Simulation summary

[MS1] AgPt3Au4Al8 (P1) (remark: doubtful: it includes the strain energy of another functional's geometry): energy of mixing from AgAuAl2 and PtAuAl2 in the P-1 structure = -7.922 meV/atom
[DFT-LDA] AgPtAu₂Al₄ (P2₁, no. 4) (remark: doubtful: it includes the strain energy of another functional's geometry): energy of mixing from AgAuAl2 and PtAuAl2 in the P-1 structure = -10.72 meV/atom